Simulation summary

* Mg2BaGe2 (space group I4/mmm), dilute Nb impurity: r²SCAN (remark: it replaces Mg) dissolution energy at saturation 0.89 eV, ΔV on adding the solute -4.0 Å³ per solute atom, μ_solute 0.3 Bohr magnetons
* V2B3 (space group Cmcm), dilute Te solute: r²SCAN (remark: it replaces V) dissolution energy at saturation 7.22 eV, ΔV on adding the solute 10.4 Å³ per solute atom
* RhZr6Te2 (space group P-62m), dilute Mn impurity: r²SCAN (remark: it replaces Rh) dissolution energy at saturation 0.18 eV, ΔV on adding the solute 0.2 Å³ per solute atom, μ_solute 3.0 Bohr magnetons
* ZrNi2Zn20 (space group Fd-3m), dilute Mn solute: r²SCAN (remark: it replaces Ni) dissolution energy at saturation -0.14 eV, ΔV on adding the solute 6.4 Å³ per solute atom, μ_solute 2.9 Bohr magnetons
* B1 zirconium carbide, dilute Co impurity: r²SCAN (remark: it replaces C) dissolution energy at saturation 3.43 eV, ΔV on adding the solute 10.2 Å³ per solute atom, μ_solute 1.4 Bohr magnetons
* anti-CdI2-type dititanium oxide, dilute Cu impurity: r²SCAN (remark: it replaces Ti) dissolution energy at saturation 1.69 eV, ΔV on adding the solute 0.1 Å³ per solute atom
* V8C7 (space group P4_332), dilute point defect Sr_{V}: r²SCAN dissolution energy at saturation 6.02 eV, ΔV on adding the solute 12.7 Å³ per solute atom
* ScMnGe (space group P-62m), dilute P solute: r²SCAN (remark: it replaces Ge) dissolution energy at saturation 0.36 eV, ΔV on adding the solute -6.2 Å³ per solute atom
* cubic InSc3, dilute Al impurity: r²SCAN (remark: it replaces In) dissolution energy at saturation 0.16 eV, ΔV on adding the solute -4.9 Å³ per solute atom
* MnCoGe (space group P3m1), dilute P solute: r²SCAN (remark: it replaces Ge) dissolution energy at saturation 0.30 eV, ΔV on adding the solute -4.7 Å³ per solute atom
* D023-Ga3Zr, dilute Al impurity: r²SCAN (remark: it replaces Ga) dissolution energy at saturation 0.01 eV, ΔV on adding the solute -0.4 Å³ per solute atom
* FeB4 (space group Pnnm), dilute O solute on B's site: r²SCAN dissolution energy at saturation 4.38 eV, ΔV on adding the solute 3.7 Å³ per solute atom
* NiLaBN (space group P4/nmm), dilute Pd impurity: r²SCAN (remark: it replaces Ni) dissolution energy at saturation 0.47 eV, ΔV on adding the solute 5.5 Å³ per solute atom
* Mg17Al12 (space group I-43m), dilute Sb solute: r²SCAN (remark: it replaces Al) dissolution energy at saturation 1.41 eV, ΔV on adding the solute 11.3 Å³ per solute atom
* AlFeCo2 (space group Fm-3m), dilute Mo impurity: r²SCAN (remark: it replaces Fe) dissolution energy at saturation 0.37 eV, ΔV on adding the solute 6.2 Å³ per solute atom
* alpha-tantalum hemicarbide (space group P-3m1), dilute point defect O_{C}: r²SCAN dissolution energy at saturation 1.03 eV, ΔV on adding the solute -1.7 Å³ per solute atom
* rock salt manganese mononitride, dilute Mo impurity: r²SCAN (remark: it replaces Mn) dissolution energy at saturation 1.29 eV, ΔV on adding the solute 2.7 Å³ per solute atom, μ_solute 0.7 Bohr magnetons
* GaZr3C2 (space group P6_3/mmc), dilute Al impurity: r²SCAN (remark: it replaces Ga) dissolution energy at saturation 0.18 eV, ΔV on adding the solute 1.2 Å³ per solute atom
* L10 iron platinum, dilute Ir impurity: r²SCAN (remark: it replaces Pt) dissolution energy at saturation 0.26 eV, ΔV on adding the solute -0.8 Å³ per solute atom, μ_solute 0.6 Bohr magnetons
* La3In4Ge (space group I4/mcm), dilute As solute: r²SCAN (remark: it replaces Ge) dissolution energy at saturation 0.20 eV, ΔV on adding the solute -0.7 Å³ per solute atom
* dicobalt boride (Co2B) (space group I4/mcm), dilute point defect Ca_{Co}: r²SCAN dissolution energy at saturation 4.45 eV, ΔV on adding the solute 11.5 Å³ per solute atom
* hexagonal SnMn3 (space group P6_3/mmc), dilute Ru impurity: r²SCAN (remark: it replaces Mn) dissolution energy at saturation 0.12 eV, ΔV on adding the solute -2.4 Å³ per solute atom, μ_solute 0.4 Bohr magnetons
* CoNi3Si8 (space group Pm-3m), dilute Ba solute: r²SCAN (remark: it replaces Si) dissolution energy at saturation 7.37 eV, ΔV on adding the solute 29.3 Å³ per solute atom
* Ti5Al2C3 (space group R-3m), dilute Zr solute: r²SCAN (remark: it replaces Ti) dissolution energy at saturation 0.56 eV, ΔV on adding the solute 5.7 Å³ per solute atom